RbNaZn2Br6 in C2/c was studied in r2SCAN+rVV10 shifted to the HSE06 gap, where its refractive index at 589 nm for light polarized along c equals 1.71, its b-axis refractive index at 589 nm equals 1.72 and its refractive index at 589 nm normal to the bc plane equals 1.75.
Within r2SCAN meta-GGA, Ba2 C3 Cs2 O9 in I2_13 is found to have a me* of 1.50 m0.
Co1 In1 Zn1 in Pmmm was studied in r2SCAN meta-GGA, where its first-neighbor distance r(Co–Zn) equals 2.50 Å and its first-neighbor distance r(Co–In) equals 2.61 Å.
Cr2 K1 O8 Tl1 in P-3 was studied in r2SCAN meta-GGA, where its K 3p orbital occupancy per atom equals 6.0, its occupied K 3p band centre relative to the VBM equals -10.80 eV, its Tl 6s orbital occupancy per atom equals 0.7, its occupied Tl 6s band centre relative to the VBM equals -5.58 eV, its Tl 6p orbital occupancy per atom equals 0.6 and its occupied Tl 6p band centre relative to the VBM equals -3.53 eV.
Within r2SCAN meta-GGA, Ca1 Pd2 Sn1 in Pmmn is found to have a heat of formation of -0.7 eV per atom.
Within r2SCAN meta-GGA, In11S16 in P-4m2 is found to have a ħω_p of 1.87 eV, an rms band velocity at the Fermi level of 4.77 ×10⁵ m/s, an electrical resistivity times electron MFP of 71.3 ×10⁻¹⁶ Ω m², a lowest free-carrier plasma energy of 1.54 eV, a Drude plasma energy (maximum over directions) of 2.02 eV and a ρλ along the most favorable axis of 63.7 ×10⁻¹⁶ Ω m².
Within r2SCAN meta-GGA, LaIr6Ge6 in P6/mmm is found to have an imaginary part of the dielectric constant due to interband transitions at 0.5 eV of 71, an imaginary part of the dielectric constant due to interband transitions at 0.75 eV of 18, an imaginary part of the dielectric constant due to interband transitions at 1 eV of 13, an imaginary part of the dielectric constant due to interband transitions at 1.25 eV of 18, an imaginary part of the dielectric constant due to interband transitions at 1.5 eV of 21 and an imaginary part of the dielectric constant due to interband transitions at 2 eV of 18.
Within r2SCAN+rVV10, F1 Mn1 Se1 in P3m1 is found to have a K0 of 38 GPa.
C2 Ti1 Zr1 in R-3m was studied in r2SCAN meta-GGA, where its unscreened Drude ħω_p equals 3.58 eV, its lowest principal unscreened plasma frequency equals 3.51 eV, its lowest plasmon frequency equals 16.54 eV, its fraction of incident sunlight absorbed by an opaque specimen equals 50 %, its visible light transmission (VLT) through a 10 nm film equals 29 % and its hyperbolic bandwidth equals 0.00 eV.
Within r2SCAN meta-GGA, N2 S1 Te2 Y4 in C2/m is found to have a distance to the convex hull of 37 meV atom⁻¹, an E_coh of 5.65 eV per atom, a calculated density of 5.31 g/cc and a formation energy with SOC of -1.920 eV per atom.
Within r2SCAN+rVV10, Se3 Te1 Ti2 in Pm is found to have a volume-specific absorption cross-section σ_abs/V of a small sphere in H₂O (400–700 nm) of 15 μm²/μm³ and a volume-specific absorption cross-section σ_abs/V of a small sphere in H₂O (700–1350 nm) of 5.3 μm²/μm³.
Within r2SCAN meta-GGA, Au2 Mg1 Zn2 Zr1 in P-3m1 is found to have a Zr 4d orbital occupancy per atom of 3.5, a zirconium 4d band centre (filled states only, Fermi level at zero) of -2.15 eV, an Au 5d orbital occupancy per atom of 9.7, a gold 5d band centre (filled states only, Fermi level at zero) of -5.08 eV, a Zn 3d orbital occupancy per atom of 10 and a zinc 3d band centre (filled states only, Fermi level at zero) of -7.47 eV.
Within r2SCAN+rVV10, Bi2 In2 Sn3 in Pnnm is found to have a reflectance at 450 nm of 82 %, a reflectance at 550 nm of 83 %, a reflectance at 633 nm of 83 % and a reflectance at 650 nm of 84 %.
Within r2SCAN meta-GGA, SrPtAuSb2 in P21/m is found to have a bulk resistivity times mean free path along the axis where the product is largest of 43.1 ×10⁻¹⁶ Ω m².
Within r2SCAN shifted to the HSE06 gap, Rb8ZrMo6O24 in C2/m is found to have an absorption threshold for vertical transitions at α = 1 μm⁻¹ of 5.48 eV, a calculated excess of the optical onset over the energy gap of 0.01 eV, an absorption threshold for vertical transitions at α = 10 μm⁻¹ of 5.79 eV, a direct contribution to the absorption coefficient at 589 nm of 0.00 per μm and an ideal solar cell efficiency η (thickness L = 0.5 μm, direct absorption) of 0.0 %.
Li2 O4 Os1 in P-1 was studied in r2SCAN meta-GGA, where its heat of formation equals -1.6 eV per atom.
Within r2SCAN+rVV10 shifted to the HSE06 gap, Cs2 Hg3 S4 in Ibam is found to have a static refractive index n(0) of 2.29, a high-frequency dielectric constant of 5.22, a real part of the complex refractive index at 589 nm of 2.42, a long-wavelength birefringence of 0.132, a birefringence at a wavelength of 589 nm of 0.141 and an Abbe coefficient of 12.
C1 Cr2 Ir1 in P6_3/mmc was studied in r2SCAN meta-GGA, where its net spin moment equals 0.0 Bohr magnetons per atom.
Within HSE06 hybrid DFT, Cl8 Mn1 Sn2 Tl1 in P-1 is found to have a largest sphere-integrated Mn moment magnitude of 3.74 μ_B.
C2H9GaN2 in Cc was studied in r2SCAN+rVV10, where its ratio of bulk to shear moduli (K/G) equals 1.70, its vl equals 3.05 km s⁻¹, its vt equals 1.75 km s⁻¹, its average elastic wave velocity vm equals 1.95 km s⁻¹, its ΘD equals 280 K and its κ_min equals 0.85 W/m-K.
Ge3 La2 Rh4 Sn1 in P-4m2 was studied in r2SCAN meta-GGA, where its bulk resistivity times mean free path along the axis where the product is largest equals 34.1 ×10⁻¹⁶ Ω m².
Within r2SCAN meta-GGA, Al2 Nb1 Ti5 in I4/mmm is found to have an average atomic basin volume of titanium from Bader analysis of 13.6 Å^3, an average atomic basin volume of niobium from Bader analysis of 24.8 Å^3 and an average atomic basin volume of aluminum from Bader analysis of 21.2 Å^3.
Within r2SCAN+SOC, Ag5 Cl8 Na3 in R-3m is found to have a valence-band spin-splitting energy of 0.00 meV, an α (VB spin splitting) of 0.00 eV Å, a CB spin splitting of 0.00 meV and a k-linear conduction-band spin-splitting coefficient of 0.00 eV Å.
Within HSE06 hybrid DFT, Br1 P5 Sr8 in I-4 is found to have a calculated smallest direct gap of 2.24 eV and a calculated Eg (with SOC) of 2.22 eV.